r2SCAN-L predicts that YScN₂ (space group Cmmm) has a computed widest DOS gap near the Fermi level E_F of 0.311 eV and a computed electronic gap between occupied and empty levels of 0.311 eV.